Calculated properties

fluorite-type germanium oxide, at 6 GPa; r2SCAN+D3(BJ) (remark: doubtful: it includes the strain energy of another functional's geometry); ΔH relative to P6222: 266.1 meV/atom
CO2 [P3221], at 9 GPa; PBEsol; ΔH relative to P6222: -206.6 meV/atom